{"formula": "Sr3SeTe2", "sg": "Immm", "xc": "DFT-HSE06", "volume [Å³/atom]": 35.3}
{"formula": "Zr4InGe", "sg": "P4/mcc", "case": "Cd_In defect, 25% Cd-doped", "xc": "DFT-PBEsol", "density of states within about 0.4 eV of the Fermi level [states/eV per atom]": 0.897}
{"formula": "Cr4AgZnSe8", "sg": "F-43m", "xc": "HISS", "largest spin moment on one atom [μB]": 3.189}
{"formula": "La3CuAl3Si2", "sg": "P31m", "case": "In substituting for Si, 1 in 6", "xc": "DFT-HSE06", "substitution energy [eV]": 0.64}